DFT results

Gd2CoAl4Ge2 in I4/mmm, No. 139, (100) facet, 4.1 Å film / DFT-PBEsol / work function φ 3.84 eV
ZrNb5Mo10 in I41/amd, No. 141, far pair / DFT-HSE06 / DOS within ~0.4 eV of EF 0.532 states/eV per atom
Ag3TeSe4 in Pmn21, (110) surface, 11.0 Å film / DFT-HSE06 / calculated bandgap energy 0.61 eV
CrGaB2O6 in R-3, No. 148, neutral B monovacancy, 40-atom cell / GW (G0W0 from r2SCAN) / calculated gap between the highest occupied and lowest unoccupied levels 1.679 eV